Compound; System; Method; Remark; C_Q (e²qQ/h) of ¹¹⁵In [MHz]
reduced-density amorphous InGaZnO₄ (ρ = 5.24 g cm⁻³); "In atom (bonded to 5 O; 3.76 Å from the defect) at an O vacancy holding one H (charge -1; as H on metal; the missing O was bonded to 1 Ga and 2 Zn; nearest metals Zn at 1.6 Å, Ga at 1.7 Å, Zn at 2.1 Å, Zn at 2.8 Å and Zn at 3.7 Å)"; LAK on r²SCAN geometries; "such values missed their lab check, which had only other elements; a learned potential made the glass; it may ionize in a larger cell; metals trap two of the electrons, and in HSE06 such forms are almost never as stable as charge +1"; -197